{"formula": "zinc-blende GaP", "sg": "F-43m", "case": "Si on Ga's site next to Si on Ga's site, charge 0, Cs symmetry", "xc": "PBEsol at r2SCAN's lattice", "remark": "the structure may be metastable in r2SCAN", "mean distance from Si to 3 P neighbours (for the defect's Si with the shorter distance to its nearest P, 64-site cell, one k-point) [Å]": 2.270, "mean distance from Si to 3 P neighbours (for the defect's Si with the longer distance to its nearest P, 64-site cell, one k-point) [Å]": 2.283}
{"formula": "zinc-blende indium phosphide", "case": "vacancy–silicon defect pair (V(P)–Si(In)), charge state 0, Cs symmetry", "xc": "DFT (r2SCAN)", "mean distance from Si to 3 P neighbours (for the defect's Si, 64-site cell, one k-point) [Å]": 2.370, "net spin moment [μB]": 0}